Simulation summary

- HfS3 in P21/m: a photodiode's simulation (drift-diffusion, with HSE06's gap and AMSET on r2SCAN's bands) quantum efficiency η at λ = 355 nm 100 %